Computed values

Crystal & Symmetry & Functional & Result \\
\hline
TlPd$_{2}$Se$_{3}$ & No. 164 & r²SCAN & average Bader volume of Tl 28.0 Å3; average Bader volume of Pd 17.3 Å3; average Bader volume of Se 26.4 Å3 \\
CaZn(SO$_{4}$)$_{2}$ & No. 147 & r²SCAN & energy spacing of the two uppermost valence bands 0.00 eV \\
TiRhBi & F-43m & GW (G₀W₀@r²SCAN) & computed band-gap energy 1.03 eV \\
Y2AlSi & Amm2 & r²SCAN & net magnetization 0.00 μB/atom \\